{"formula": "SiO2(101) surface (α-cristobalite) bearing 4.9 OH/nm² as single silanols", "case": "reaction O-AlMe2* + H2O → O-AlMe(OH)* + CH4 (co-reactant's ligand exchange; following O-H* + AlMe3 → O-AlMe2* + CH4; the grafted Al is bonded to one O and one OH of the surface), 1.63 nm² slab cell", "xc": "RPBE//r2SCAN+rVV10", "remark": "r2SCAN+rVV10 missed its lab check on barriers", "forward reaction barrier from the adsorbed state [eV]": 0.90, "ΔE‡ measured from the infinitely separated reactants [eV]": 0.17, "reverse activation barrier measured from the adsorbed final state [eV]": 1.21}
{"formula": "a-Si3N4 with 4.3 NH2/nm² and 4.3 NH/nm²", "case": "reaction N-H* + MoF6 → N-MoF5* + HF, lateral cell area: 1.16 nm²", "xc": "optB88-vdW//r2SCAN+rVV10", "remark": "r2SCAN+rVV10 missed its lab check on barriers; a lower path may exist; its edge-sharing tetrahedra may be unusually reactive; one patch of a glass that a learned potential made; the slab has a lower form", "transition-state energy relative to the adsorbed state [eV]": 0.62, "transition-state level, with the zero of energy at the separated reactants [eV]": -0.52}